Computed values

When gaseous TaF2(OH)3 is calculated with PBE0-D3(BJ), the shortest Ta-F distance, centre to ligand is 1.871 Å, the longest Ta-F bond length, centre to ligand is 1.918 Å, the Ta-O bond length (central atom to ligand) is 1.889 Å, the IAO charge on the central Ta is 2.07 e and the atoms-in-molecules (AIM) charge of the central Ta atom is 3.14 e. When the gas-phase reaction AsH2Et → AsH2 + Et is calculated with PBE0-D3(BJ), the bond dissociation enthalpy, ΔH_298 is 248.1 kJ mol⁻¹ and the ΔS_rxn at 298 K and 1 bar is 178 J/(mol K). We ran scalar-relativistic ωB97M-V on a neutral Al atom interacting with a neutral Sb atom in vacuum (lowest electronic state found, head-on collision, by centre-of-mass energy) (remark: not checked against measurements; the basis may hold a barely bound electron too tightly) and found that its internuclear separation at closest approach for E = 3000 eV is 0.3647 Å. We ran r²SCAN on cubic zinc-blende GaN with 4.17% of the cations substituted by Ca and 4.17% by Ti (stress-free, one quasi-random Ga44Ca2Ti2N48 cell) (remark: not checked against measurements) and found that its unit-cell edge length a is 4.534 Å. We ran r²SCAN ΔSCF on r²SCAN+rVV10 geometries on a Cl atom (bonded to Si, and to Ru of the surface) of intact adsorbed SiCl2 on uncovered (0001) face of ruthenium (coverage 0.99 per nm²) (remark: not checked against measurements; at best metastable, as a reacted form is lower) and found that its ΔE_B(Cl 2p3/2) relative to Si-bonded Cl in SiCl2 gas with the surface's pre-adsorption work function added is -2.35 eV, its initial-state component of the Cl 2p3/2 binding energy shift with respect to Cl bound to Si in gaseous SiCl2, vacuum-referenced by adding the adsorbate-free surface's work function is 0.53 eV and its screening term in ΔE_B(Cl 2p3/2) relative to Si-bound Cl in SiCl2(g), with the adsorbate-free work function φ added to the Fermi-referenced E_B is -2.88 eV. When Li2RhAl (F-43m, #216) is calculated with RPBE (remark: not checked against measurements), the S_F, summed over both spins is 30.7 Å⁻², the average Fermi velocity is 8.12 ×10⁵ m/s and the electronic density of states at the Fermi energy, N(E_F) is 0.335 states/(eV atom). When the reaction [O]* + Mo(NMe2)4 → NMe2* + [O]Mo(NMe2)3 (Mo(NMe2)4 = tetrakis(dimethylamido)molybdenum) at a full inhibitor layer of acetic acid (bound by AcOH → C2H3O* + O* + ½ H2; 3.9 per nm²) on clean (110) facet of Mo (1.54 nm² cell, gas at 10 Pa) is calculated with transition-state theory on optB88-vdW//r²SCAN+rVV10 (remark: not checked against measurements; from a constrained structure, not a true saddle; the adsorbed precursor is ionized, so this holds only at about one per cell; the true top may be higher; with estimated vibrations), the base-10 logarithm of the per-site net rate in s⁻¹ at 150 °C, assuming no competing reactions is -8.6, the base-10 logarithm of the per-site net rate in s⁻¹ at 250 °C, assuming no competing reactions is -7.4 and the base-10 logarithm of the per-site net rate in s⁻¹ at 350 °C, assuming no competing reactions is -7.1. When aqueous [TiOCl3(OH)]²⁻ (distorted square pyramidal, singlet) is calculated with ωB97M-V/SMD//B3LYP-D4 with no outer waters, the highest occupied molecular orbital (HOMO) energy is -9.243 eV, the ε_LUMO (orbital may be diffuse) is 0.732 eV, the continuum solvation free energy ΔG_solv is -761.5 kJ mol⁻¹ and the dipole moment in the center-of-mass frame is 2.46 D. When a Te_O center in monoclinic HfO2 (on the O site with 4 Hf neighbours at a mean 2.20 Å, net spin 1 μB at charge +3 and 0 μB at charge +2, in a metastable form at charge +2) is calculated with HSE (remark: it has rearranged away from the named sites; one charge is never the lowest (negative U); such values missed their lab check), the lattice relaxation energy in charge state +3, starting from the relaxed structure of charge state +2 is 1.17 eV, the mean number of phonons emitted (Huang–Rhys factor) on relaxing in charge state +3 from the charge +2 geometry is 37, the effective vibrational quantum ħΩ at charge +3 along the generalized coordinate Q between charge states +3 and +2 is 27 meV, the lattice relaxation energy in charge state +2, starting from the relaxed structure of charge state +3 is 1.34 eV, the mean number of phonons emitted (Huang–Rhys factor) on relaxing in charge state +2 from the charge +3 geometry is 43 and the effective vibrational quantum ħΩ at charge +2 along the generalized coordinate Q between charge states +3 and +2 is 27 meV. When an m-Hf0.5Zr0.5O2 (001) slab in vacuum (P21/c, 6 cation layers) (Hf and Zr in alternate planes, with 1 HF taken up on each face per 27 Å² cell) is calculated with r²SCAN+rVV10 (remark: not checked against measurements), the surface energy σ (mean of both faces, relative to the crystal and free HF at 0 K) is 0.3 J m⁻², the ΔE vs. bulk m-phase (P21/c) and free HF at 0 K is 84.9 meV per cation, the bulk energy difference ΔE, parent phase minus monoclinic (P21/c) phase is 0.4 meV per cation and the ΔE per adsorbed HF with respect to the clean film (negative when adsorption is favored) is -2.688 eV. When a polar Pca2_1 HfO2(001) slab between the Ta faces of two TaN(111) electrodes shorted together (8 cation planes thick, rock-salt TaN strained to fit the film, abrupt single-domain model, polarization counted from cubic fluorite) is calculated with r²SCAN+rVV10 (remark: not checked against measurements), the average out-of-plane polar cation–anion displacement in the bulk is 0.29 Å. We ran LAK on r²SCAN geometries on a Ga atom (neighbours O at 1.83, 1.87, 1.90 and 1.91 Å; nearest metal Ga at 2.91 Å; 1.85 Å from the defect) at an O vacancy (charge +1; the missing O was bonded to 3 Ga; nearest metals Ga at 1.7 Å, Ga at 1.9 Å, Ga at 2.1 Å, Ga at 2.8 Å and Zn at 3.1 Å) in amorphous gallium-zinc oxide (5:1 Ga:Zn) (remark: a learned potential made the glass; this form is never the stable one in HSE06) and found that its s-channel spin population in the atom's projector augmented-wave sphere is 0.010 electrons, its p-projected spin density integrated over the atomic PAW sphere is 0.017 electrons and its n_d↑ − n_d↓ in the atom's PAW sphere is 0.013 electrons. We ran LAK on r²SCAN geometries on 3C-SiC (F-43m) with B on 6.25% of the C sites (3.0×10²¹ cm⁻³) (periodic array of neutral dopants, at the undoped r2SCAN lattice, no spin-orbit coupling) (remark: the same calculation in HSE06 missed its lab check) and found that its calculated ΔE_g (undoped host, same hole density, jellium background) is 0.082 eV, its optical effective mass for the same hole doping modelled by a uniform neutralising background instead of dopants is 0.742 mₑ and its unscreened plasma energy of the undoped host at the same hole concentration with a jellium background is 2.37 eV. We ran ωB97M-V//ωB97X-D3(BJ) on formation of the Rh(CO)2⁻ product ion from gas-phase Rh(CO)2(NO)⁻ by NO loss (remark: not checked against measurements) and found that its fragmentation energy at 0 K is 1.62 eV. We ran PBEsol on HSE06 geometries on an O vacancy (charge +2; 2.7 Å into the amorphous SiO2 from the interface; nearest its centre are O at 2.2 Å, O at 2.2 Å and Si at 2.5 Å) in a stack of SiO2/Si3N4 interface (remark: atoms' shifts narrowly missed their lab check; one small model of the interface) and found that its initial-state O 1s BE with the defect minus that without it, for one atom 3.2 Å from the defect center is 1.67 eV, its defect-induced initial-state O 1s binding-energy shift for one atom 3.4 Å from the defect center (lower-valued of 2 site types at that distance) is 1.06 eV, its initial-state O 1s BE shift due to the defect for the atom with the higher of 2 distinct values 3.4 Å from its center is 2.66 eV, its initial-state Si 2p BE with the defect minus that without it, for one atom 3.5 Å from the defect center is 2.01 eV, its initial-state Si 2p BE with the defect minus that without it, for one atom 3.6 Å from the defect center is 2.18 eV and its defect-induced initial-state O 1s binding-energy shift for one atom 3.8 Å from the defect center (lower-valued of 2 site types at that distance) is 1.26 eV. We ran ωB97M-V//ωB97X-D3(BJ) on the gas-phase ion-pair formation e⁻ + V(vinyl)Cl3 → V(vinyl)Cl2⁺ + Cl⁻ + e⁻ (remark: not checked against measurements; a ground state's spin is unsure) and found that its thermodynamic threshold energy at 0 K is 7.89 eV. We ran optB88-vdW//rev-vdW-DF2 on SiH2F2 adsorbed on Si-terminated PtSi(011) (axes b < a < c) (remark: the same calculation in rev-vdW-DF2 missed its lab check) and found that its adsorption energy ΔE_ads (exothermic negative) is -0.31 eV and its reaction energy to form it from the gases HF, SiH4 and H2 is -2.89 eV. We ran r²SCAN+rVV10 on a perovskite BaTiO3 supercell of 8 formula units with 1 Ti replaced by Mg and another 2 by Ta (lowest arrangement found, stress-free, space group Cm, pseudocubic axes a ≤ b ≤ c) (remark: not checked against measurements) and found that its unit-cell edge length a is 4.027 Å, its unit cell parameter b is 4.036 Å, its c lattice parameter is 4.036 Å, its formula unit volume V_fu is 65.61 Å3, its average bond angle at the anions bridging octahedra is 174.8 ° and its maximum deviation of the cell angles from 90° is 0.1 °. When a threefold-coordinated Si with two C and one N neighbours and an unpaired dangling bond, near the nitrided SiO₂/4H-SiC(11-20) interface (0.6 Å into the 4H-SiC from interface 2, total charge 0, reaction: Si-H + H2O → Si-OH + H2) is calculated with r²SCAN+rVV10 + transition-state theory with a kT/h prefactor (remark: one path at one site in one model; an end point may not be fully relaxed; not checked against measurements), the decadic logarithm of the forward rate constant in 1/s, corrected for zero-point energy, at 125 °C is 8.4, the decadic logarithm of the forward rate constant in 1/s, corrected for zero-point energy, at 400 °C is 10.5, the base-10 logarithm of the reverse rate constant (s⁻¹) including zero-point energy at 125 °C is -19.5 and the base-10 logarithm of the reverse rate constant (s⁻¹) including zero-point energy at 400 °C is -6.1. When O_i-O_i in corundum (Al2O3) (charge +1, spin 1/2, about C1 symmetry, nucleus: Al with 6 O at 1.77 to 1.98 Å, 1.77 Å from the atom with the most spin) is calculated with HSE (remark: the isotropic part lacks core polarization), the ²⁷Al principal hyperfine constant A_ii (smallest in magnitude) is -17.3 MHz, the ²⁷Al principal hyperfine constant A_ii (middle in magnitude) is -21.0 MHz and the largest-magnitude principal component of A(²⁷Al) is -21.6 MHz. When TaMo2B2 (P4/mbm, #127) (r2SCAN structure) is calculated with GGA-PBEsol, the (ρ₀λ)_a, constant mean free path is 9.64 ×10⁻¹⁶ Ω m², the resistivity–mean free path product for transport along c, constant-λ approximation is 10.9 ×10⁻¹⁶ Ω m² and the resistivity times electron mean free path (same λ for all states, from the directional mean of the conductivity) is 10.0 ×10⁻¹⁶ Ω m². We ran r²SCAN molecular dynamics on the germanium recoil atom in Ge (Fd-3m, #227) (bonded to 4 Ge, 144-atom cell at 0 K, kicked along [-1 -0.48 0.9], 16° from pointing at a bonded neighbour, on a line that passes 0.7 Å from the Ge atom 2.4 Å ahead) and found that its greatest distance of the primary recoil atom from its original site for an initial kinetic energy of 6.91 eV is 0.88 Å, its greatest distance of the primary recoil atom from its original site for an initial kinetic energy of 8.29 eV is 0.96 Å, its greatest distance of the primary recoil atom from its original site for an initial kinetic energy of 9.95 eV is 1.16 Å, its greatest distance of the primary recoil atom from its original site for an initial kinetic energy of 11.9 eV is 1.53 Å, its greatest distance of the primary recoil atom from its original site for an initial kinetic energy of 13.1 eV is 2.19 Å and its greatest distance of the primary recoil atom from its original site for an initial kinetic energy of 14.3 eV is 2.07 Å. When the aqueous cleavage of the Si-O bond of Si(OH)3-OSiH3 (a cluster model of SiO2) by NH3 (3 further explicit waters, etchant at 1 mol/L, associative path) is calculated with r²SCAN-D4/SMD//B3LYP-D4 (remark: this method missed its lab check), the free energy of the pre-reaction complex with respect to the isolated reactants at 25 °C is 12.6 kJ mol⁻¹, the G_rel of the 1st TS (forming Si–N bond, 25 °C, zero at separated reactants) is 50.1 kJ mol⁻¹, the ΔG(separated reactants → intermediate adduct) at 25 °C is 37.7 kJ mol⁻¹, the relative free energy of TS2 at 25 °C (Si-O cleavage, separated reactants taken as zero) is 101.4 kJ mol⁻¹ and the relative Gibbs energy of the post-reaction complex (25 °C, separated reactants as zero) is 65.9 kJ mol⁻¹. When gaseous HfCp2Me2 (name: bis(cyclopentadienyl)dimethylhafnium) is calculated with r²SCAN-D4//ωB97X-D3(BJ) (remark: not checked against measurements), the vertical ionization energy is 8.04 eV and the adiabatic ionization potential is 7.66 eV.